Computed values

CuSe2/Ge(110) metal-semiconductor junction / DFT (r2SCAN) / energy per unit interface area 0.28 J/m²